Within PBEsol, hafnium on the aluminum site (Hf_{Al}) in corundum (aluminum oxide) (neutral, 1 unpaired electron) (remark: the force constants are rough; sensitive to a small gap between the defect's levels) is found to have a harmonic hafnium–oxygen stretch constant for the 3 closest oxygen atoms of 11.5 eV/Å² and a radial spring constant between hafnium and the 4th to 6th closest oxygen atoms of 6.7 eV/Å².